Calculated properties

r2SCAN predicts that the Ti_Si substitutional defect at the (131) twin boundary in C54-type TiSi$_{2}$ (substituting for Si 2.7 Å from the boundary plane, one antisite atom per 0.73 nm², with a the shortest axis and c the longest) (remark: not checked against measurements) has a segregation energy from a substitutional site in bulk TiSi2 (negative if bound) of -0.41 eV.